Computed values

We ran DFT (PBE) on Si3 V5 (P6_3/mcm, hexagonal) and found that its net spin moment is 0.1 μ_B/atom.

When Pr1 Sb1 Zr1 (I4/mmm, tetragonal) is calculated with r²SCAN+rVV10 (remark: 4f moments left out), the net spin moment is 0.1 μ_B/atom.

We ran r2SCAN meta-GGA on Eu2Ga3Ge (P6/mmm) and found that its net spin moment is 2.4 μ_B/atom.

We ran r2SCAN meta-GGA on F4 K2 O1 Tc1 (P4/mmm, tetragonal) and found that its net spin moment is 0.0 μ_B/atom.

We ran DFT (PBE) on Hf3Ga11 (P4/mmm) and found that its net spin moment is 0.0 μ_B/atom.

We ran r2SCAN meta-GGA on K3LuF6 (P21/c) and found that its net spin moment is 0.0 μ_B/atom.

When Nb3 Sc2 Si4 (Pnma, orthorhombic) is calculated with r2SCAN meta-GGA, the net spin moment is 0.0 μ_B/atom.

When As2 Li4 Yb1 (R-3m, rhombohedral) is calculated with r²SCAN+rVV10 (remark: the magnetic order is undecided), the net spin moment is 0.0 μ_B/atom.

When O6 P2 Zn1 (P2_1, monoclinic) is calculated with r2SCAN meta-GGA, the net spin moment is 0.0 μ_B/atom.

We ran DFT (PBE) on H5 Li2 Rb1 Sr1 (P4/mmm, tetragonal) and found that its net spin moment is 0.0 μ_B/atom.

When Ba2VO4 (P21/c) is calculated with r²SCAN+U (remark: the magnetic order is undecided), the net spin moment is 0.0 μ_B/atom.

We ran r²SCAN+U on Mg4Mn5(AsO4)6 (C2) and found that its net spin moment is 0.0 μ_B/atom.